DFT results

Task: estimate the r2SCAN result for As1 Gd1 Ni1 [P6$_{3}$/mmc].
Answer: volume per atom 19 A^3/atom

Q: What does PBE give for Mn3 Sn1 [P6$_{3}$/mmc]?
A: The magnetic moment per atom is 0.0 Bohr magnetons per atom.

Q: What does r2SCAN give for NaSiBS4 [I-4]?
A: The calculated band gap E$_{g}$ is 4.0 eV.

Task: estimate the r2SCAN result for Mg2H3(BH4) [R-3m].
Answer: volume per atom 9 A^3/atom

Task: estimate the HSE06 result for Fe1 Mn1 Rb3 Se4 [Cmm2].
Answer: calculated minimum direct energy gap 2.20 eV

Task: estimate the r²SCAN+rVV10 result for Br2 Mg5 N2 Te1 [I4/mmm].
Answer: density 3.83 g/cm^3, formation energy with respect to competing phases 82 meV atom⁻¹ and cohesive energy per atom 3.53 eV atom⁻¹

Task: estimate the r2SCAN result for delta′-Ti2N [I41/amd].
Answer: density 4.83 g/cm^3, formation energy with respect to competing phases 16 meV atom⁻¹, cohesive energy per atom 6.16 eV atom⁻¹ and DOS at the Fermi level 0.41 per eV per atom
When Ti2N (P42/mnm) is measured, the density is 4.91 g/cm³ (X-ray density).

Task: estimate the PBE result for Mg1 Mo2 O7 [P4$_{2}$/m].
Answer: formation energy per atom -2.1 eV atom⁻¹

Task: estimate the r²SCANh result for AlWO4 [C2/m].
Answer: formation energy per atom -2.6 eV atom⁻¹

Q: What does r2SCAN give for As4 Fe3 Ni1 Sr2 [Ccce]?
A: The magnetic moment per atom is 0.0 Bohr magnetons per atom.

Q: What does r²SCAN+rVV10 give for Ba1 Br4 Pb1 [P2/c]?
A: The magnetic moment per atom is 0.0 Bohr magnetons per atom.

Q: What does r2SCAN give for Al6 Ca2 Na1 [I4$_{1}$/amd]?
A: The density is 2.33 g/cm^3, the formation energy with respect to competing phases is 4 meV atom⁻¹, the cohesive energy per atom is 3.21 eV atom⁻¹ and the DOS at the Fermi level is 0.53 per eV per atom.

Q: What does r2SCAN give for Au1 Pt1 Ti2 [I4/mmm]?
A: The density is 12.63 g/cm^3, the formation energy with respect to competing phases is 73 meV atom⁻¹, the cohesive energy per atom is 5.29 eV atom⁻¹ and the DOS at the Fermi level is 0.74 per eV per atom.

Task: estimate the r2SCAN result for N3 Na2 Re1 [Cmc2$_{1}$].
Answer: density 4.76 g/cm^3 and cohesive energy per atom 4.42 eV atom⁻¹

Task: estimate the r²SCAN0 result for NaCaY2F9 [P-3].
Answer: magnetic moment per atom 0.0 Bohr magnetons per atom

Q: What does r²SCAN+rVV10 give for F6 Pb1 Th1 [Pmma]?
A: The volume per atom is 14 A^3/atom.